First-principles data

At the LAK level, interstitial F in a stack of amorphous ZrO2 between TiN(001) electrodes with 5.2 more O per nm² (2.4 Å from the electrode's outer plane at interface 1, 8.6×10¹³ per cm²) (remark: one site in one model; only metastable here; includes a wider rearrangement of the stack; another form of the defect shifts it differently; only its sign was checked against measurements) shows a shift in electron barrier height (positive if the EWF increases) of 0.19 eV. According to LAK, Mg substituting for Hf in a TiN(001)/monoclinic HfO2(010)/TiN(001) stack carrying 7.5 extra O atoms per nm² (monoclinic HfO2 region, 3.1 Å away from the last atomic plane of the electrode at interface 1, bonded to 7×O, 9.4×10¹³ cm⁻²) (remark: one site in one model; includes a wider rearrangement of the stack; only its sign was checked against measurements) has a shift in electron barrier height (positive if the EWF increases) of 0.32 eV. According to LAK, Mg replacing Hf in a stack of amorphous HfO2 and amorphous SiO2 between TiN(001) electrodes, O excess 1.7 nm⁻² (interface 1 (electrode/a-HfO2), 2.5 Å from the electrode's outer plane, site bound to 1 N + 6 O, 8.6×10¹³ /cm²) (remark: one site in one model; only its sign was checked against measurements) has a shift in electron barrier height (positive if the EWF increases) of 0.31 eV. According to LAK, Ti at Hf's lattice site in an m-HfO2(010) stack between Mo(110) electrodes (2.6 Å from the outermost atomic plane of the electrode at interface 1, coordinated by 1 Mo and 5 O, 9.4×10¹³ cm⁻²) (remark: one site in one model; only its sign was checked against measurements) has a shift in electron barrier height (positive if the EWF increases) of 0.08 eV.